Computed values

With RPBE-D3//r²SCAN+rVV10, we obtain for AlMe3 adsorbed on GaN(0001), with OH on three in four of the top Ga atoms and H2O on the rest (coverage 0.95 per nm², intact) (remark: not checked against measurements; the slab has an unscreened polarization field; the surface is metastable, as it has a lower form; at best metastable, as a reacted form is lower in r2SCAN+rVV10) an adsorption energy (against half a free Al2Me6 molecule) of -0.55 eV. Calculations on methoxo(methyl)bis(methylcyclopentadienyl)hafnium adsorbed on a full inhibitor layer of ethanol (bound by EtOH → C2H5O* + ½ H2; 4.7 per nm²) on Cu (111), bare (1.48 nm² of surface per supercell) with transition-state theory on optB88-vdW//r²SCAN+rVV10 (remark: not checked against measurements; with estimated vibrations) yield a log10 of the rate constant of molecular desorption in s⁻¹ (150 °C) of 10.0, a log10 of the rate constant of molecular desorption in s⁻¹ (250 °C) of 11.7 and a log10 of the rate constant of molecular desorption in s⁻¹ (350 °C) of 12.8. Calculations on rutile-phase TiO$_{2}$ containing 2 Er in place of Ti and 1 vacant O site per 8 formula units (most stable arrangement identified, unstressed, Imm2 (No. 44), ideal rutile frame with a ≤ b) with PBEsol on r²SCAN+rVV10 geometries (remark: not checked against measurements) yield a mean Born effective charge of O along a of -2.62 e, a mean Born effective charge of O along b of -2.62 e and a mean Born effective charge of O along c of -3.01 e. With ωB97M(2)//PBE0-D3(BJ), we obtain for the gas-phase reaction SiH3(OEt) → SiH3 + OEt (remark: not checked against measurements) a bond dissociation enthalpy at 298 K of 462.9 kJ/mol. Calculations on the $\mathrm{H_{i}}$-$\mathrm{H_{i}}$ associate in monoclinic HfO$_{2}$ (#14) (M$_{tot}$ = 0 μ_B at q = 0, M$_{tot}$ = 1 μ_B at q = -1) with r2SCAN (remark: one charge is never the lowest (negative U); one charge would lose its carrier to a band; the host also self-traps holes; such energies were too low in their lab check) yield a vertical emission energy if radiative (hole capture at charge -1) of 3.24 eV. With r²SCAN+rVV10, we obtain for Ir(111) + 7.9 F/nm² (adsorbed on the bare surface) (periodic surface cell, 0.76 nm² in area) a mean Bader charge before the modification (surface Ir bonded to 1 F of the added atoms) of -0.07 e, a mean Bader charge after the modification (surface Ir bonded to 1 F of the added atoms) of 0.40 e, a mean length of the intact back bonds to Ir before the modification (surface Ir bonded to 1 F of the added atoms) of 2.699 Å and a mean length of the intact back bonds to Ir after the modification (surface Ir bonded to 1 F of the added atoms) of 2.708 Å. With ωB97M-V//ωB97X-D3(BJ), we obtain for the pre-reaction complex for the gas-phase reaction MoOCl$_{4}$ + Si(OH)(CH$_{3}$)(OSiH$_{3}$)$_{2}$ → MoO(OSi(CH$_{3}$)(OSiH$_{3}$)$_{2}$)Cl$_{3}$ + HCl (singlet; second reactant: a molecular model of a silanol beside a methyl; surface modeled: a low-k organosilicate) (remark: not checked against measurements) an enthalpy at 298 K relative to the separated reactants of -70.7 kJ/mol. Calculations on Ta$_{3}$AlC$_{2}$ MAX phase (r²SCAN geometry) with HSE06 (remark: this method found a gap on its coarse mesh, which may be false) yield a product ρλ of resistivity and mean free path (constant mean free path, along a) of 80.4 ×10⁻¹⁶ Ω m², a product ρλ of resistivity and mean free path (constant mean free path, along c) of 105 ×10⁻¹⁶ Ω m² and a product ρλ of resistivity and mean free path (constant mean free path, from the conductivity's mean over directions) of 87.3 ×10⁻¹⁶ Ω m². Calculations on a full inhibitor layer of butylphosphonic acid (bound by BuPO3H2 → PC4H10O3* + H*) on AlN(0001) surface terminated by NH$_{2}$ on three quarters of the top Al and by NH$_{3}$ on the remaining quarter (1.00 nm² surface unit cell, packing density 4.0 molecules/nm²) with HSE06-D3(BJ)//r²SCAN+rVV10 (remark: r2SCAN+rVV10 missed its lab check on layers' densities and losses; the polar slab has an unscreened field; this layer may not form) yield a mean reaction energy per molecule of -1.67 eV and a reaction energy of putting back the most weakly held molecule of -2.02 eV. Calculations on a single Al adatom at an A-type step on Al(111) with Mn in every other edge site with transition-state theory on r²SCAN+rVV10 with PBEsol's prefactor (remark: this method missed its lab check on barriers; the search for paths was incomplete; the added element's arrangement is assumed; only a scale, as the barrier is under 3 kT) yield a rate per path of descending the step by exchange (25 °C) of 7.1e+11 s⁻¹, a rate per path of descending the step by exchange (100 °C) of 9.2e+11 s⁻¹, a rate per path of descending the step by exchange (250 °C) of 1.2e+12 s⁻¹ and a rate per path of descending the step by exchange (400 °C) of 1.5e+12 s⁻¹. Calculations on the Ti(NH)Br$_{2}$* fragmentation step giving TiBr$_{2}$* + NH* on a TiN(100) slab with an N/Ti mixed termination with optB88-vdW//rev-vdW-DF2 (remark: this method puts whole depositions too far uphill) yield a reaction energy (each species adsorbed separately) of 1.91 eV. Calculations on (H$_{2}$)_i in amorphous In–Ga–Zn–O (In:Ga:Zn = 2:1:2) (E$_{F}$ at the CBM, relative to H$_{2}$ gas) with HSE06 (relaxed in HSE06) (remark: a learned potential made the glass; not checked against measurements) yield a standard deviation over sites beside voids of the formation energy (charge 0, where H2 stays whole) of 0.12 eV. Calculations on water attack on a Si(OH)$_{3}$-CH$_{2}$SiH$_{3}$ cluster representing SiC or SiCO with Si–C bond rupture in aqueous medium (associative route in pure H₂O, 4 explicit waters in addition to the reactants) with ωB97M-V/SMD//B3LYP-D4 (remark: this method missed its lab check) yield an electronic energy of the reactant complex relative to the separated reactants of -54.4 kJ/mol, an electronic energy of the first transition state relative to the separated reactants (Si-O forms and 2 H transfers) of 37.4 kJ/mol, an electronic energy of the intermediate relative to the separated reactants (adduct) of 25.8 kJ/mol, an electronic energy of the second transition state relative to the separated reactants (Si-C breaks and H transfer) of 118.2 kJ/mol and an electronic energy of the product complex relative to the separated reactants of -122.3 kJ/mol. Calculations on gaseous AlH2Me (name: dihydrido(methyl)aluminium) with ωB97X-D3(BJ) yield a zero-point energy of 1.313 eV, a lowest harmonic wavenumber of 33 cm-1 and a highest harmonic wavenumber of 3141 cm-1. Calculations on Ti solute at the Σ3 (111)[1$\bar{1}$0] STGB in fcc Rh (substituting for Rh in the grain-boundary plane, one solute per 0.75 nm² of GB area) with r2SCAN (remark: this method missed its lab check) yield a segregation energy from a substitutional site in bulk Rh (negative if bound) of -0.03 eV. Calculations on S substituting for Ni at the Σ7 (321)[-111] symmetric tilt grain boundary in CsCl-type NiAl (1.09 solute atoms per nm²) with r²SCAN + Landauer transport (remark: this method missed its lab check on pure metals' clean boundaries; may not be converged) yield a specific resistance added to the clean boundary's of 0.255 fΩ m², a specific resistance of 0.994 fΩ m², a mean electron reflection probability of 50.9 % and a Landauer conductance per area of 0.5123 ×10¹⁵ S/m². Calculations on one H2O molecule in H-free amorphous silicon oxycarbide with 9 at.% C (Si$_{42}$C$_{10}$O$_{64}$ model) (single-cell bottleneck in a ring containing 9 silicon and 9 oxygen atoms, center-to-nearest-atom distance 2.36 Å in the pristine glass, closest approach 1.71 Å between H and O, evaluated at the transition state) with r²SCAN+rVV10 (remark: the glass is a bond-switching model; for the intact gas, which may also react with the glass) yield a harmonic wavenumber of the guest with the glass held still (7th highest mode) of 270 cm-1 and a harmonic wavenumber of the guest with the glass held still (8th highest mode) of 180 cm-1. Calculations on the point defect $\mathrm{Ti_{Al}}$ in YAG (Y$_{3}$Al$_{5}$O$_{12}$) (Wyckoff 16a site, 6-fold coordinated by O, mean neighbour distance 1.92 Å) with r2SCAN yield a Bader charge of the Ti atom (defect charge +1) of 2.40 e, a Bader charge of the Ti atom (defect charge 0) of 2.04 e and a Bader charge of the Ti atom (defect charge -1) of 1.79 e. With LAK + Boltzmann transport with a constant relaxation time, we obtain for LaCuSb$_{2}$ (#129) (r²SCAN geometry) (remark: the same calculation in r2SCAN missed its lab check on Hall coefficients for a constant mean free path; without dispersion, so weakly bound layers or chains may lie too far apart; the mean Hall coefficient's sign depends on the scattering that is assumed; so anisotropic that a polycrystal's value can lie far from the mean) an ordinary weak-field Hall coefficient at 295 K (negative if electron-like) (field along a) of -3.22 ×10⁻¹⁰ m³/C, an ordinary weak-field Hall coefficient at 295 K (negative if electron-like) (field along c) of 1.23 ×10⁻¹⁰ m³/C and an ordinary weak-field Hall coefficient at 295 K (negative if electron-like) (averaged over directions) of -1.74 ×10⁻¹⁰ m³/C. Calculations on the etch step (*O)3SiF + MeOH(g) → (*O)2SiF(OCH3) + *OH (MeOH breaking the Si-O back bond) on amorphous SiO$_{2}$ with a surface OH density of 4.1 nm⁻² (cleavage of the 1.63 Å bond of the Si initially coordinated by F at 1.58 Å and O at 1.60, 1.61 and 1.63 Å, cell area 1.45 nm²) with r²SCAN+rVV10 (remark: one patch of a glass that a learned potential made; one site of one small amorphous model; the reference surface relaxed to a lower form; the surface is metastable, as it has a lower form) yield a Si-O distance at the transition state (a bond that the reaction forms) of 1.82 Å, a O-H distance at the transition state (a bond that the reaction forms) of 1.12 Å, a O-H distance at the transition state (a bond that the reaction breaks) of 1.32 Å, a Si-O distance at the transition state (a bond that the reaction breaks) of 1.84 Å and a lower bound on the transition state's imaginary frequency of 759 cm-1. With r²SCAN-D4//ωB97X-D3(BJ), we obtain for the gas-phase dissociative ionization e⁻ + SnCl2(SMe2) → SnCl2⁺ + Me2S + 2 e⁻ (remark: not checked against measurements) a thermochemical threshold energy at 0 K of 10.73 eV. With harmonic transition-state theory on r²SCAN+rVV10//rev-vdW-DF2, we obtain for the reaction Mo((CH3)3CN)(N(CH3)2)2* → Mo((CH3)3CN)(N(CH3)2)* + N(CH3)2* on Mo(110) (remark: the same calculation in rev-vdW-DF2 missed its lab check on barriers) a log10 of the forward rate constant in s⁻¹ (200 °C) of 6.7, a log10 of the forward rate constant in s⁻¹ (300 °C) of 7.8, a log10 of the forward rate constant in s⁻¹ (400 °C) of 8.6 and a log10 of the backward rate constant in s⁻¹ (300 °C, per site at unit coverages) of 3.2. Calculations on an O atom (bonded to 4 In; 3.52 Å from the defect) at interstitial H (charge +1; as a hydroxyl; nearest metals In at 2.6 Å, In at 2.6 Å, In at 2.9 Å, In at 3.0 Å and In at 3.2 Å) in amorphous-phase In$_{2}$O$_{3}$ with r2SCAN (remark: not checked against measurements; a learned potential made the glass; without the cell's charged background, about 0.2 eV higher per unit of positive charge; with the core hole its sign may differ) yield an initial-state O 1s binding-energy shift (relative to its element's mean in the defect-free film) of 0.52 eV and an initial-state O 1s binding-energy shift (relative to the same atom without the defect) of 0.28 eV. Calculations on CH2C(O)CHC(CH)O adsorbed on Ru(0001) precovered with 3.9 O per nm² (1.02 nm² cell) with optB88-vdW//rev-vdW-DF2 (remark: the same calculation in rev-vdW-DF2 missed its lab check on clean surfaces) yield a formation energy (against CH4(g), H2O(g) and H2(g)) of 5.50 eV and a change in adsorption energy from the clean surface (positive if weaker) of 0.77 eV.